Calculated properties

Calculations on the etch step (*Ge)(*GeH)GeI2 + HI(g) → (*Ge)GeI3 + *GeH2 (HI breaking the Ge-Ge chain bond; once the site has reacted with 1 HI) on Ge(110), with one H on each top Ge atom (1.36 nm² cell) with r2SCAN+rVV10 (remark: its k-points omit Γ, so the gap may be too wide) yield a highest occupied level of the slab (before the step, relative to vacuum) of -5.39 eV and a lowest unoccupied level of the slab (before the step, relative to vacuum) of -4.30 eV. With r2SCAN+rVV10, we obtain for the reaction H2O → OH* + H* (dissociative adsorption) on bare Si(100)-p(2×2) with asymmetric dimers (1.18 nm² surface cell) (remark: its k-points omit Γ, so the gap may be too wide) a highest occupied level of the slab (before the step, relative to vacuum) of -5.35 eV and a lowest unoccupied level of the slab (before the step, relative to vacuum) of -4.91 eV. Calculations on the reaction O-H* + AlEt3 → O-AlEt2* + C2H6 (first ligand exchange) on hydroxylated monoclinic HfO2(001), with 7.6 bridging OH per nm² (1.06 nm² cell) with r2SCAN+rVV10 yield a highest occupied level of the slab (after the step, with any gaseous product gone, relative to vacuum) of -6.03 eV, a lowest unoccupied level of the slab (after the step, with any gaseous product gone, relative to vacuum) of -2.29 eV and a change in the cell's outward dipole (after the step, with any gaseous product gone, from the surface before the step) of 0.02 e Å. With r2SCAN+rVV10, we obtain for the reaction O-H* + SiMe(NMe2)3 → O-SiMe(NMe2)2* + HNMe2 (first ligand exchange) on hydroxylated α-cristobalite SiO2(101) (single silanols, 4.9 OH/nm²) (1.63 nm² surface cell) a highest occupied level of the slab (before the step, relative to vacuum) of -8.31 eV, a lowest unoccupied level of the slab (before the step, relative to vacuum) of -1.60 eV, a highest occupied level of the slab (after the step, with any gaseous product gone, relative to vacuum) of -5.25 eV and a lowest unoccupied level of the slab (after the step, with any gaseous product gone, relative to vacuum) of -1.29 eV. With r2SCAN+rVV10, we obtain for the reaction O-Ti(OiPr)3* + H2O → O-Ti(OH)(OiPr)2* + iPrOH (co-reactant's ligand exchange; following O-H* + Ti(OiPr)4 → O-Ti(OiPr)3* + iPrOH; the grafted Ti is bonded to one O and two OH of the surface) on hydroxylated α-Al2O3(0001) surface bearing 15.3 bridging OH per nm² (1.37 nm² surface cell) a highest occupied level of the slab (after the step, with any gaseous product gone, relative to vacuum) of -5.67 eV, a lowest unoccupied level of the slab (after the step, with any gaseous product gone, relative to vacuum) of -1.67 eV and a change in the cell's outward dipole (after the step, with any gaseous product gone, from the surface before the step) of 0.09 e Å. With r2SCAN+rVV10, we obtain for the reaction PH3(g) → PH2* + H* (dissociative adsorption; PH2 goes to the Al atom and H to the N atom) at two top atoms that face each other across a trough (bare Al and bare N) on bare (10-10) face of AlN (1.23 nm² surface cell) (remark: its k-points omit Γ, so the gap may be too wide) a highest occupied level of the slab (before the step, relative to vacuum) of -5.83 eV and a lowest unoccupied level of the slab (before the step, relative to vacuum) of -2.42 eV. Calculations on the reaction N-H* + AlH3(NMe3) → N-AlH2(NMe3)* + H2 (first ligand exchange) on β-Si3N4(0001) with 6.0 NH2 and 6.0 NH per nm² (1.50 nm² cell) with r2SCAN+rVV10 yield a highest occupied level of the slab (after the step, with any gaseous product gone, relative to vacuum) of -4.01 eV, a lowest unoccupied level of the slab (after the step, with any gaseous product gone, relative to vacuum) of -0.45 eV and a change in the cell's outward dipole (after the step, with any gaseous product gone, from the surface before the step) of 0.19 e Å.